[r2SCAN meta-GGA] α-Al2O3, chromium dopant on an aluminum site, overall spin moment 1 μB when the defect charge is +2, 2 μB when it is +1 (remark: this method missed its lab check): charge-state transition level (+2/+1) referenced to the VBM = 0.02 eV, charge-state transition level (+2/+1) under the CBM = 7.13 eV
[DD-r2SCAN] monoclinic HfO2, interstitial fluorine atom, μ_tot(q = 0) = 1 μB, μ_tot(q = -1) = 0 μB, q = 0 in a metastable atomic configuration: charge-state transition level (0/-1) referenced to the VBM = 1.71 eV, charge-state transition level (0/-1) under the CBM = 4.87 eV
[DD-RSH-CAM] A-type La2O3, interstitial molybdenum atom (remark: a lower state may be missing; less sure for a partly filled d or f shell; r2SCAN misplaces the host's 4f levels; the host's gap may be too wide; this method missed its lab check): charge-state transition level (+4/+3) referenced to the VBM = 2.78 eV, charge-state transition level (+4/+3) under the CBM = 3.50 eV, charge-state transition level (+3/+1) referenced to the VBM = 3.86 eV, charge-state transition level (+3/+1) under the CBM = 2.42 eV, charge-state transition level (+1/0) referenced to the VBM = 4.93 eV, charge-state transition level (+1/0) under the CBM = 1.36 eV
[HSEsol] bixbyite In2O3 [Ia-3, No. 206], interstitial fluorine atom, ground-state configuration in each charge state (remark: not checked against measurements): charge-state transition level (0/-1) referenced to the VBM = 0.88 eV, ∂(ε(0/-1) − E_VBM)/∂P = -9 meV/GPa, pressure dependence of the (0/-1) level depth below EC, d(EC − ET)/dP = 44 meV/GPa
[DD-RSH-CAM] 2H-WSe2 [P63/mmc, No. 194], interstitial gold atom (remark: a lower state may be missing; spin-orbit coupling matters here, and is left out; less sure for a partly filled d or f shell; a charge may not be stable; this method missed its lab check): charge-state transition level (+1/0) referenced to the VBM = 1.10 eV, charge-state transition level (+1/0) under the CBM = 0.41 eV, charge-state transition level (0/-1) referenced to the VBM = 1.29 eV, charge-state transition level (0/-1) under the CBM = 0.22 eV
[dielectric-dependent range-separated hybrid r2SCAN] Fe on Mo's site in free-standing monolayer 2H-MoS2 (remark: a charge is only barely stable; such values missed their lab check): charge-state transition level (-1/-2) referenced to the VBM = 2.71 eV, charge-state transition level (-1/-2) under the CBM = 0.04 eV, (-1/-2) transition level referenced to vacuum = -3.95 eV
[HSE06 hybrid DFT] 3C-SiC [F-43m], Fe on Si's site (remark: less sure for a partly filled d or f shell; a charge may not be stable; this method missed its lab check): charge-state transition level (+2/+1) referenced to the VBM = 0.10 eV, charge-state transition level (+2/+1) under the CBM = 2.12 eV
[r2SCAN with HSE06 band edges] zircon (ZrSiO4), gallium dopant on a zirconium site (remark: a charge may not be stable; an unsure finite-size correction; the carriers may be the host's own; the host's gap may be too narrow; this method missed its lab check): charge-state transition level (-2/-3) referenced to the VBM = 6.16 eV, charge-state transition level (-2/-3) under the CBM = 0.28 eV
[DD-r2SCAN] zinc blende GaAs [F-43m, No. 216], vacancy on the arsenic sublattice adjacent to a nitrogen dopant on an arsenic site, ground-state configuration in each charge state: charge-state transition level (+3/+1) referenced to the VBM = 0.03 eV, ∂(ε(+3/+1) − E_VBM)/∂P = -97 meV/GPa, pressure dependence of the (+3/+1) level depth below EC, d(EC − ET)/dP = 211 meV/GPa
[HSE06 hybrid DFT] HfSiO4 [I41/amd], P on Si's site next to interstitial H, in its lowest form at each charge (remark: not checked against measurements): charge-state transition level (0/-2) referenced to the VBM = 6.02 eV, ∂(ε(0/-2) − E_VBM)/∂P = 23 meV/GPa, pressure dependence of the (0/-2) level depth below EC, d(EC − ET)/dP = 1 meV/GPa
[HSE06 hybrid DFT] wurtzite GaN, interstitial molybdenum atom (remark: a lower state may be missing; less sure for a partly filled d or f shell; the host's gap may be too narrow; this method missed its lab check): charge-state transition level (+4/+3) referenced to the VBM = 0.65 eV, charge-state transition level (+4/+3) under the CBM = 2.57 eV, charge-state transition level (+3/+2) referenced to the VBM = 1.53 eV, charge-state transition level (+3/+2) under the CBM = 1.68 eV, charge-state transition level (+2/+1) referenced to the VBM = 2.44 eV, charge-state transition level (+2/+1) under the CBM = 0.77 eV
[r2SCAN+rVV10 with spin–orbit coupling] As substituting for Se in free-standing monolayer 1T-ZrSe2 (remark: such values missed their lab check): charge-state transition level (+1/-1) referenced to the VBM = -0.10 eV, charge-state transition level (+1/-1) under the CBM = 0.79 eV, (+1/-1) transition level referenced to vacuum = -5.94 eV
[HSE06 hybrid DFT] O adsorbed on free-standing single-layer TiS3 (remark: the same atoms are lower as another defect; such values missed their lab check): charge-state transition level (+1/0) referenced to the VBM = 0.34 eV, charge-state transition level (+1/0) under the CBM = 0.75 eV, (+1/0) transition level referenced to vacuum = -5.42 eV
[HSE06 hybrid DFT] monoclinic ZrO2 [P21/c, No. 14], vacancy on the zirconium sublattice, overall spin moment 0 μB when the defect charge is 0, 1 μB when it is -1: charge-state transition level (0/-1) referenced to the VBM = 1.99 eV, charge-state transition level (0/-1) under the CBM = 3.30 eV
[DD-r2SCAN] HfZrO4 [Pc, No. 7], silver dopant on a hafnium site, ordered alloy, lowest-energy configuration for each charge state (remark: not checked against measurements): charge-state transition level (-2/-3) referenced to the VBM = 3.26 eV, ∂(ε(-2/-3) − E_VBM)/∂P = 43 meV/GPa, pressure dependence of the (-2/-3) level depth below EC, d(EC − ET)/dP = -29 meV/GPa
[r2SCAN meta-GGA] quartz (SiO2) [P3221, No. 154], interstitial silver atom, ground-state configuration in each charge state (remark: a doubtful state; not checked against measurements): charge-state transition level (+1/-1) referenced to the VBM = 4.72 eV, ∂(ε(+1/-1) − E_VBM)/∂P = 82 meV/GPa, pressure dependence of the (+1/-1) level depth below EC, d(EC − ET)/dP = 12 meV/GPa